Q: What does r2SCAN+U give for triclinic Mn3Ti3Sb2O16 in P1?
A: The K_0 is 131 GPa.

Q: What does r²SCAN give for tetragonal Ir2ZrIn in I4/mmm?
A: The K_0 is 211 GPa.